First-principles data

A Xe atom (no bond to the surface) of reacted XeF2 (split into Xe (with no bond to the surface), F (on Ge and Si) and F (on Si)) on Cl/Si₀.₅Ge₀.₅(100)-(2×1) with two Cl per dimer, one on each atom (θ = 0.82 nm⁻²) was studied in PBEsol ΔSCF on r²SCAN+rVV10 geometries (remark: not checked against measurements; one random arrangement of the alloy; other products may be lower), where its ΔEB(Xe 3d5/2) relative to Xe bound to 2 F in XeF₂(g) equals -4.15 eV.